Computed values

H atom transfer from adsorbed CH$_{3}$CH$_{2}$CH$_{2}$CH to the Si-terminated (112) surface of tetragonal WSi$_{2}$, leaving CH$_{3}$CH$_{2}$CH$_{2}$C* was studied in optB88-vdW//rev-vdW-DF2 (remark: the same calculation in rev-vdW-DF2 missed its lab check), where its transition-state energy relative to the adsorbed reactant equals 0.75 eV. Within RPBE//rev-vdW-DF2, the reaction CO* → C* + O* on Al-terminated θ-CuAl2(001) precovered with 10.9 O per nm² (1.46 nm² cell) (remark: the surface itself rearranges; the layer rearranges into a higher form than its reference, and a lower one may exist; an adsorbed state may be short-lived; the layer has a lower arrangement that the search missed; the saddle has no imaginary mode on a rigid slab; may include a further rebuilding of the surface; the saddle is mainly another motion than the bond's breaking) is found to have a transition-state energy relative to the adsorbed reactant of 0.63 eV.